{"formula": "SiH3SiH2 adsorbed on Si-terminated tetragonal MoSi2(112) precovered with 16.9 Si per nm²", "case": "1.24 nm² cell", "xc": "rev-vdW-DF2", "remark": "the surface itself rearranges; the layer rearranges into a lower form than its reference; the layer has a lower arrangement that the search missed", "minimum Si-Si bond length between adsorbate and surface [Å]": 2.36, "longest Si-H bond length in the adsorbate [Å]": 1.50, "Si–Si bond length in the adsorbate [Å]": 2.36}